[DFT-r2SCAN] Sc5Ni4Au (P4/mmm): width of hyperbolic range = 0.00 eV, mean interband ε2 from 800 to 2500 nm = 12
[r2SCAN+rVV10] Ca4RhCuZn2 (P-6m2, #187): width of hyperbolic range = 0.00 eV, mean interband ε2 from 800 to 2500 nm = 21
[DFT-r2SCAN] La2Pt4Al3 (Cmce, #64): width of hyperbolic range = 0.00 eV, mean interband ε2 from 800 to 2500 nm = 46
[DFT-r2SCAN] PdCuAl3 (Cmc21, #36): width of hyperbolic range = 0.00 eV, mean interband ε2 from 800 to 2500 nm = 53
[DFT-r2SCAN] PdAg4Zn15 (P4/mmm): width of hyperbolic range = 0.00 eV, mean interband ε2 from 800 to 2500 nm = 24
[DFT-r2SCAN] Ti2Ta2Nb5 (P-1, #2): width of hyperbolic range = 0.00 eV, mean interband ε2 from 800 to 2500 nm = 55
[r2SCAN+rVV10] BaPtBiSb (Cmcm): width of hyperbolic range = 0.00 eV, mean interband ε2 from 800 to 2500 nm = 28
[DFT-r2SCAN] Mg5Pd6As (Cmmm, #65): width of hyperbolic range = 0.00 eV, mean interband ε2 from 800 to 2500 nm = 35
[DFT-r2SCAN] Mg2ZrPt (Cmcm): width of hyperbolic range = 0.00 eV, mean interband ε2 from 800 to 2500 nm = 38
[DFT-r2SCAN] LaCu3Zn2 (P6/mmm, #191): width of hyperbolic range = 0.00 eV, mean interband ε2 from 800 to 2500 nm = 45
[DFT-r2SCAN] SrIrGa4 (Cmcm): width of hyperbolic range = 0.00 eV, mean interband ε2 from 800 to 2500 nm = 50
[DFT-r2SCAN] Sc2NiSn6 (Cmmm): width of hyperbolic range = 0.00 eV, mean interband ε2 from 800 to 2500 nm = 44
[DFT-r2SCAN] SrPd4In2 (I4/mcm, #140): width of hyperbolic range = 0.00 eV, mean interband ε2 from 800 to 2500 nm = 26
[r2SCAN+rVV10] Ba2IrGa (R3m, #160): width of hyperbolic range = 0.00 eV, mean interband ε2 from 800 to 2500 nm = 22
[DFT-r2SCAN] HfAg2Zn3 (P6/mmm): width of hyperbolic range = 0.00 eV, mean interband ε2 from 800 to 2500 nm = 45
[DFT-r2SCAN] Sr2Cu3AgGa4 (P-4m2, #115): width of hyperbolic range = 0.00 eV, mean interband ε2 from 800 to 2500 nm = 34